First-principles data

When NEt3 adsorbed on bare W(110) (coverage 0.88 per nm², intact) is calculated with rev-vdW-DF2, the closest bonding distance of adsorbate N to surface W is 2.52 Å.